DFT results

AlF adsorbed on the Mo(111) surface
functional: r²SCAN+rVV10//rev-vdW-DF2
remark: the same calculation in rev-vdW-DF2 missed its lab check on binding energies
harmonic free energy of adsorption at 10 Pa (200 °C): -2.52 eV
harmonic free energy of adsorption at 10 Pa (300 °C): -2.28 eV
harmonic free energy of adsorption at 10 Pa (400 °C): -2.04 eV